DFT results

Sc-doped wurtzite GaN with Sc on 37.5% of cation sites, stress-free, one quasi-random Ga30Sc18N48 cell by PBEsol (remark: the same calculation in HSE06 missed its lab check) -> theoretical band gap (counting any defect levels) 2.53 eV
delta-Al3Ni2, (11-20) top surface, current in that plane and perpendicular to [0001], single crystal with fully diffuse surfaces by r2SCAN + a Boltzmann size-effect model (remark: not checked against measurements; its bulk resistivity comes from a calculation that missed its lab check) -> 295 K resistivity of a square nanowire, 5 nm × 5 nm cross-section 25.3 μΩ cm, 295 K resistivity of a square nanowire, 10 nm × 10 nm cross-section 15.0 μΩ cm, 295 K resistivity of a square nanowire, 20 nm × 20 nm cross-section 9.65 μΩ cm
nitrogen incorporated in place of oxygen in an amorphous oxide of In, Ga and Zn in the atomic ratio 2:3:1, at an O site originally bonded to Ga at 1.86 Å, Zn at 2.05 Å, In at 2.10 Å, In at 2.30 Å, Fermi level at the conduction band minimum, against ½N2 and ½O2 by DD-PBE0 (remark: a learned potential made the glass; not checked against measurements, and a related check on crystals missed; a single hole may be bound too weakly; one site in one model) -> defect formation energy E^f[X^q] for q = 0 5.08 eV
gaseous BMeCl2, name: dichloro(methyl)borane by binary-encounter-Bethe (BEB) theory on Hartree-Fock orbitals with an ωB97M-V threshold (remark: not checked against measurements) -> maximum total electron-impact ionization cross section 10.5 Å², electron energy at the ionization cross section maximum 73 eV
hydrogen-occupied oxygen vacancy (one H) in a-In-Ga-Zn-O, metal atomic ratio In:Ga:Zn = 5:1:6, Fermi level at the conduction band minimum, against ½O2 and ½H2 by HISS (remark: a learned potential made the glass; not checked against measurements; some of its traps are shallow in r2SCAN, and may ionise in a larger cell) -> σ of the defect formation energy E^f over all sampled sites for q = -1 0.75 eV
Si–N bond-breaking reaction between H2F3⁻ and a cluster mimicking silicon nitride (Si(NHSiH3)3-NH2) under aqueous conditions, 3 further explicit waters, etchant at 1 mol/L, associative path by B3LYP-D4/C-PCM (remark: this method missed its lab check; ωB97M-V's Si-N barriers are far below those from measured etch rates) -> ΔG at 25 °C from the lower to the upper of the two points defining the ωB97M-V barrier 23.4 kJ mol⁻¹
the gas-phase dissociative electron attachment e⁻ + GaCl(NMe3) → GaCl⁻ + NMe3 by r2SCAN-D4//ωB97X-D3(BJ) (remark: not checked against measurements) -> thermochemical onset at 0 K 0.28 eV
an isolated pair of neutral Ni and Ge atoms, lowest electronic state found, relative to the separate atoms by scalar-relativistic LDA (remark: not checked against measurements) -> E_int at R = 0.25 Å 9253.3 eV, E_int at R = 0.3 Å 6043.4 eV, E_int at R = 0.35 Å 4088.4 eV, E_int at R = 0.4 Å 2751.2 eV, E_int at R = 0.45 Å 1912.3 eV, E_int at R = 0.5 Å 1375.5 eV
the reaction Ir(CH2CHCH2)3* → Ir(CH2CHCH2)2(CH2CHCH)* + H* on Al/Ir-terminated IrAl(110) precovered with 2.8 CH2CHCH2 per nm², 1.79 nm² cell by RPBE//rev-vdW-DF2 (remark: the reactant is unbound in this method, so this means little) -> forward activation barrier from the adsorbed reactant 1.27 eV
the gas-phase reaction TeCl(OMe) → TeCl + OMe by a collision-limit estimate on PBE0-D3(BJ) (remark: not checked against measurements; spin-orbit coupling is treated only roughly) -> maximum possible log10 k∞ at 200 °C, k∞ in s⁻¹ -5.1, maximum possible log10 k∞ at 300 °C, k∞ in s⁻¹ -1.1, maximum possible log10 k∞ at 400 °C, k∞ in s⁻¹ 1.6
Si [Fd-3m], Ge dopant at an Si lattice site, 1/2⟨110⟩{001} Lomer edge dislocation,, Burgers vector 1/2⟨110⟩, line along ⟨110⟩, glide plane (001), core structure: 5/7 ring, one defect per 15.4 Å of line by r2SCAN (remark: this method missed its lab check; the crystal between the cell's cores is strongly sheared) -> E_b to the dislocation (q = 0, E_b > 0 attractive) 0.20 eV
superlattice of alternating rutile TiO2 and SnO2 layers in the (100) orientation, 5 and 1 cation planes in turn, stress-free, space group P2, the ideal rutile cell's axes by PBEsol (remark: not checked against measurements; the rutile cell can't hold a distortion that may lower it) -> unit-cell dimension a 4.632 Å, cell parameter along the b axis 4.623 Å, lattice constant c 2.987 Å, volume per formula unit 31.98 Å^3
am-SiO2 with a surface OH concentration of 4.1 per nm², Si atom (in Cl3Si; bonded to 3 Cl, and to O of the surface) of the adsorbed product of the step O-H* + Si(nPr)Cl3 → O-SiCl3* + C3H8, coverage 0.69 per nm² by HSE06 ΔSCF on r2SCAN+rVV10 geometries (remark: its lab check passed, but had no case like this; one small patch, and a learned potential made the glass; the surface is metastable, as it has a lower form; the product may have lower forms) -> Si 2p3/2 BE (vs. E_vac of the adsorbate-free surface, one-point calibration to experiment) 109.67 eV, ΔBE(Si 2p3/2) vs. the substrate peak 0.76 eV
amorphous oxide with a metal composition of In:Ga:Zn = 5:1:3, O atom (neighbours Zn at 2.00 Å (which has 4 O), In at 2.17 Å (6 O), In at 2.17 Å (5 O), In at 2.20 Å (5 O); 2.75 Å from the defect) at an O vacancy (charge +2; the missing O was bonded to 3 In and 1 Zn; nearest metals In at 2.3 Å, In at 2.3 Å, Zn at 2.6 Å, In at 2.6 Å and In at 3.7 Å) by r2SCAN (remark: such values missed their lab check; a learned potential made the glass) -> ¹⁷O C_Q -1.84 MHz, quadrupole asymmetry parameter η 0.48
lithium and indium co-doped ZnO, hexagonal BN-like polymorph with planarity enforced, 8.33% and 8.33% of cation sites respectively, stress-free, one quasi-random Zn40Li4In4O48 cell by r2SCAN+rVV10 (remark: not checked against measurements) -> a-axis length 3.434 Å, c 4.468 Å
non-crystalline InGaZnO4, In atom (with a share of the trapped electrons; neighbours O at 2.13, 2.19, 2.38 and 2.61 Å; nearest metal Zn at 2.94 Å; 2.87 Å from the defect) at interstitial H (charge -1; as a hydroxyl; nearest metals Ga at 2.4 Å, Ga at 2.6 Å, Zn at 2.9 Å, In at 2.9 Å and Zn at 3.0 Å) by r2SCAN ΔSCF (remark: not checked against measurements; a learned potential made the glass; it may ionize in a larger cell; metals trap two of the electrons, and in HSE06 such forms are almost never as stable as charge +1; includes a lasting rearrangement of the glass; without the cell's charged background, about 0.2 eV higher per unit of positive charge) -> E_B(In 3d) − ⟨E_B(In 3d, defect-free film)⟩ -0.94 eV
GaN, substitutional K on the Ga site, net spin 0 μB at charge +2 and 1 μB at charge +1 by r2SCAN (remark: the spin is unsure; may be a broken-symmetry spin state; one charge would lose its carrier to a band; this method missed its lab check) -> (2+/1+) defect level above the top of the valence band -0.17 eV, (2+/1+) defect level below the bottom of the conduction band 2.53 eV
hexagonal ReB2 [P6_3/mmc] by r2SCAN with spin–orbit coupling + Boltzmann transport (remark: the same calculation in r2SCAN missed its lab check) -> ρ_ph along the a axis at 295 K 12.9 μΩ cm, electron-phonon resistivity at 295 K along [001] 2.89 μΩ cm, directionally averaged electron-phonon resistivity at 295 K 6.00 μΩ cm
second transition state in the aqueous cleavage of the Si-F bond of Si(OH)3-F by water (helped by NH4⁺), 3 further explicit waters, etchant at 1 mol/L, associative path; at this point: H transfer by ωB97M-V/SMD//B3LYP-D4 -> Si–F(leaving group) Wiberg bond index 0.49, central Si atomic charge (IAO) 1.93 e, IAO charge on the leaving F -0.66 e
MeOH adsorbed on fluorinated rutile TiO2(110), with 5.2 terminal F and 5.2 bridging F per nm², coverage 0.87 per nm², intact by RPBE-D3//r2SCAN+rVV10 (remark: not checked against measurements; depends on the slab's thickness; the surface is metastable, as it has a lower form) -> adsorption energy (negative if bound) -0.25 eV
Zr(NMe2)4 adsorbed on bare monoclinic ZrO2(-111), coverage 0.75 per nm², intact by ωB97M-V//r2SCAN+rVV10 (remark: not checked against measurements; at best metastable, as a reacted form is lower in r2SCAN+rVV10) -> adsorption energy (negative if bound) -4.07 eV
HNMe2 adsorbed on amorphous HfO2 with 6.7 F per nm², coverage 0.84 per nm², intact by RPBE-D3//r2SCAN+rVV10 (remark: not checked against measurements; one small patch, and a learned potential made the glass; the surface is metastable, as it has a lower form; a bond of the surface opens) -> adsorption energy (negative if bound) -1.55 eV
rhodium in place of an tungsten atom in amorphous WN, mean over sites by r2SCAN (remark: not checked against measurements; a learned potential made the glass) -> formation energy of the substitutional atom, bulk Rh and W references 0.83 eV
gaseous Al(CF3)2⁺, singlet, rearranged, cation of: bis(trifluoromethyl)aluminium by ωB97X-D3(BJ) -> Al partial atomic charge (Hirshfeld) 0.66 e